Calculated properties

We ran r²SCAN on Co5Hf4Sc (#123) and found that its electric field gradient V_zz at Sc is -0.72 ×10²¹ V/m², its η_Q(Sc) is 0.00, its modulus of the scandium nuclear quadrupole coupling e²Qq/h is 3.85 MHz and its position of the highest-frequency peak in the scandium NQR spectrum is 0.825 MHz.
We ran r²SCAN on Rh2Ta4N (#227) and found that its average Ta Bader charge is 1.21 e, its average Rh Bader charge is -1.49 e and its average N Bader charge is -1.88 e.
We ran r2SCAN+rVV10 shifted to the HSE06 gap on PbNa2TeSe (#63) and found that its calculated absorption edge offset above E_g is 0.60 eV, its direct absorption onset at α = 10 μm⁻¹ is 2.15 eV, its 589 nm absorption coefficient due to k-conserving transitions is 8.7 per μm and its ideal solar conversion efficiency of a 0.5 micron thick PV cell without phonon-assisted absorption is 16.6 %.
We ran HSE06 on CoAcNaO4 (#11) and found that its max abs(m) in Co atomic spheres is 3.04 μ_B and its max abs(m) in O atomic spheres is 0.44 μ_B.
We ran r²SCAN on Y5Si4 (#14) and found that its heat of formation is -0.84 eV per atom.
When Ti2O6P (#12) is calculated with r2SCAN+U, the m_h* (3° from c) is 2.4 m_e and the hole effective mass at 3° from the normal to the bc plane is 45 m_e.
We ran r²SCAN on Pd2NaK3F9 (#164) and found that its max. atomic-sphere spin moment m_s is 0.89 μ_B.
When PbAg2Cs2F6 (#12) is calculated with r2SCAN shifted to the HSE06 gap, the refractive index n (λ → ∞) is 1.68, the electronic dielectric constant is 2.81, the refractive index at 589 nm is 1.70, the long-wavelength Δn is 0.043, the birefringence at 589 nm is 0.046 and the constringence is 31.
We ran r2SCAN+U+rVV10 on CrAlO2Cl2 (#25) and found that its electron effective mass m_e* along the b direction is 1.3 m_e, its electron effective mass along the c axis is 14 m_e and its electron m* (∥ a) is 24 m_e.
We ran r2SCAN+rVV10 on C18H14N2O3S (#2) and found that its average electron effective mass is 6.80 m_e.
We ran r²SCAN on AlBaSi (#62) and found that its reflectance (λ = 450 nm) is 42 %, its reflectance (λ = 550 nm) is 38 %, its reflectance (λ = 633 nm) is 38 % and its reflectance (λ = 650 nm) is 39 %.
When Fe2Se3 (diiron triselenide) (#12) is calculated with r²SCAN, the elastic tensor component C11 is 80.2 GPa, the elastic tensor component C12 is 23.8 GPa, the elastic tensor component C13 is 36.0 GPa, the elastic tensor component C22 is 92.3 GPa, the elastic tensor component C23 is 35.6 GPa and the elastic tensor component C33 is 93.8 GPa.
We ran r²SCAN on Sc2InGe (P21/m) and found that its germanium 4s occupation number per atom is 1.4, its centroid of the occupied Ge 4s PDOS (E_F = 0) is -8.66 eV, its germanium 4p occupation number per atom is 3.2 and its centroid of the occupied Ge 4p PDOS (E_F = 0) is -2.65 eV.
We ran r²SCAN on Mg5VRh6 (Cmmm) and found that its color coordinate L* is 82, its a* value is 0.00, its CIELAB b* is -1 and its metric chroma C*_ab is 1.
When GaBaAs (#156) is calculated with r2SCAN+rVV10, the density-of-states mass of conduction electrons is 0.36 m_e, the N_C (300 K) is 5.5e+18 cm^-3, the ΔE to next CB is 2.02 eV, the hole effective mass is 0.34 m_e, the DOS effective mass m*_DOS (holes) is 1.7 m_e and the hole effective density of states (Nv) at room temperature is 5.5e+19 cm^-3.
We ran r²SCAN on OsBeSi (I4mm) and found that its heat of formation is -0.51 eV per atom.
We ran r²SCAN on Ga5Rh6 (#71) and found that its unscreened free-carrier plasma energy ħω_p is 5.62 eV, its lowest principal unscreened plasma frequency is 5.54 eV, its first (lowest) plasmon energy is 19.82 eV, its −ε_1/ε_2 at 633 nm is 0.02, its solar absorptance at zero transmittance is 43 % and its light transmittance τ_v of a 10 nm layer is 30 %.
We ran r²SCAN on half-Heusler SnPtMn and found that its ε_1 at 633 nm is -0.43 and its optical dielectric constant (imaginary part, 633 nm) is 3.9.
We ran r²SCAN on La3N2Br (#194) and found that its average La Bader charge is 1.50 e, its average N Bader charge is -1.84 e and its average Br Bader charge is -0.82 e.
When double perovskite TiMgGd2O6 is calculated with HSE06, the calculated band gap E_g is 5.01 eV.
We ran r2SCAN+rVV10 on Nb6YRbCl18 (#146) and found that its E above hull is 0.0 meV atom⁻¹, its cohesive energy per atom is 4.53 eV per atom and its crystal density is 3.61 g/cm³.
When CrHf5Sb2 (#140) is calculated with r²SCAN, the NN Cr–Cr separation is 2.77 angstrom, the NN Hf–Hf separation is 2.77 angstrom, the minimum Hf–Cr interatomic distance is 2.79 angstrom and the minimum Hf–Sb interatomic distance is 2.88 angstrom.
When Np2YCs3Se6 (#12) is calculated with r2SCAN+rVV10 shifted to the HSE06 gap, the refractive index n for 589 nm light polarised normal to (001) is 2.34, the index of refraction for a-polarized light (589 nm) is 2.64 and the n (E ∥ b, λ = 589 nm) is 2.86.
We ran r2SCAN+rVV10 on AlKSb4 (#62) and found that its G is 18.1 GPa, its modulus of elasticity is 44.0 GPa, its Poisson ratio is 0.22, its crystal density is 4.66 g/cm³, its bulk modulus is 24.9 GPa and its Ranganathan–Ostoja-Starzewski anisotropy index is 0.37.